{"compound": "SOF2", "space_group": "P21, no. 4", "system": "scheme: MBD, parts: molecules", "method": "HSE06+MBD (on r2SCAN+D3's structures)", "lattice energy in HSE06+MBD [kJ/mol]": 24.8}